Simulation summary

orthorhombic CaSn2O5 in Cmcm / r2SCAN / gap slope with pressure: 51.3 meV/GPa / calculated gap slope with log volume: -7.34 eV / calculated least direct gap slope with log volume: -7.40 eV / hydrostatic bulk modulus: 143 GPa
monoclinic calcium heptafluorotantalate in P2_1/m / r2SCAN / elastic constant (C44): 43.6 GPa / elastic constant (C55): 39.5 GPa / elastic constant (C66): 13.1 GPa / elastic constant (C15): -9.5 GPa / elastic constant (C25): 3.5 GPa / elastic constant (C35): 22.3 GPa
tetragonal Sc9HfIn2 in P4/mmm / r2SCAN / states at the Fermi level per eV per atom of its element (Sc 3d): 0.71 / states at the Fermi level per eV per atom of its element (Hf 5d): 0.93 / states at the Fermi level per eV per atom of its element (In 5s): 0.012 / states at the Fermi level per eV per atom of its element (In 5p): 0.20
monoclinic C9H18O5 in P2_1 / r2SCAN+rVV10 / electron mass (at 9° from the normal to the bc plane): 1.2 m_e / electron mass (along b): 1.6 m_e / electron mass (at 9° from c): 4.6 m_e
monoclinic Tl2Hg2PaI6 in C2/m / r2SCAN+rVV10 / electron mass (at 5° from [101]): 11 m_e / electron mass (at 5° from [10−1]): 40 m_e
trigonal CaZn(SO4)2 in P-3 / r2SCAN / field gradient Vzz (Ca): -2.58 ×10²¹ V/m² / field gradient's asymmetry (Ca): 0.00 / quadrupole coupling size (Ca): 2.54 MHz / highest NQR line (Ca): 0.545 MHz / field gradient Vzz (Zn): -1.36 ×10²¹ V/m² / field gradient's asymmetry (Zn): 0.00
orthorhombic Bi2GaTaO7 in Imma / r2SCAN shifted to the HSE06 gap / refractive index at long wavelengths: 2.39 / electronic permittivity: 5.71 / refractive index at 589 nm: 2.49 / birefringence at long wavelengths: 0.099 / birefringence at 589 nm: 0.121 / Abbe number: 19
orthorhombic Y3ScSn2C in Immm / r2SCAN / bulk modulus: 76 GPa